## double perovskite NaBa$_2$O$_6$I
WC results
ΔE$_f$: -1.88 eV atom⁻¹

## Pb$_3$SrO$_4$ [No. 65]
DFT-PBEsol results
ΔE$_f$: -1.43 eV atom⁻¹